Calculated properties

* perovskite SrTiO3 with 3 Ba for Sr in 4 formula units, lowest arrangement found, (001) film clamped to the lattice of LaNiO3, space group P4mm, pseudocubic axes a ≤ b, single domain at 0 K and fixed strain: DFT (LDA) (remark: the same calculation in r2SCAN+rVV10 missed its lab check; for one orientation of the dopants; the cell is polar, so this may be a frozen ferroelectric's response; omits the quantum motion that keeps real SrTiO3 non-polar) out-of-plane differential permittivity averaged over fields from −1 to +1 MV/cm 18.9, induced polarization along the film normal at E = 1 MV/cm (stiffer bias polarity) 1.58 μC/cm², out-of-plane energy storage density at 1 MV/cm (stiffer polarity) 0.79 J/cm³